Q: What does HSE06+rVV10 on r2SCAN+rVV10 geometries give for one Pd atom on suspended graphene bearing a triple-vacancy defect (remark: the same calculation in r2SCAN+rVV10 missed its lab check)?
A: The binding energy (at its deepest site, against the free atom, positive if bound) is 5.62 eV and the energy relative to an adatom on the pristine sheet (at its deepest site) is -4.44 eV.

Task: estimate the r2SCAN-D4//ωB97X-D3(BJ) result for dissociative electron capture by gaseous Al(GeH₃)Cl₂ to give Al(GeH₃)Cl + Cl⁻ (remark: not checked against measurements).
Answer: thermochemical threshold energy at 0 K 1.33 eV

Task: estimate the r2SCAN+rVV10 result for an isolated slab with 6 metal-atom layers built from bulk antipolar Pbca Hf₀.₅Zr₀.₅O₂ in the (010) orientation (indexed with a = 10.0 Å, b = 5.2 Å, c = 5.1 Å, alternating Hf/Zr planes, -1.5% in-plane biaxial strain, unpassivated) (remark: not checked against measurements; the k-mesh can miss a band edge).
Answer: ionisation energy (face with the higher vacuum level) 7.62 eV, ionisation energy (face with the lower vacuum level) 7.41 eV, electron affinity (face with the higher vacuum level) 4.05 eV, electron affinity (face with the lower vacuum level) 3.85 eV and theoretical band gap (counting any surface states) 3.57 eV

Q: What does r2SCAN give for a Ga atom (bonded to 5 O; 3.52 Å from the defect) at an O vacancy holding one H (charge -1; as H on metal; the missing O was bonded to 3 Ga; nearest metals Ga at 1.7 Å, Ga at 1.9 Å, Ga at 2.2 Å, Ga at 2.7 Å and Ga at 3.2 Å) in amorphous Ga₂O₃ (remark: not checked against measurements; a learned potential made the glass; metals trap two of the electrons, and in HSE06 such forms are almost never as stable as charge +1; without the cell's charged background, about 0.2 eV higher per unit of positive charge; with the core hole its sign may differ)?
A: The initial-state Ga 1s binding-energy shift (relative to its element's mean in the defect-free film) is 0.17 eV and the initial-state Ga 1s binding-energy shift (relative to the same atom without the defect) is 0.03 eV.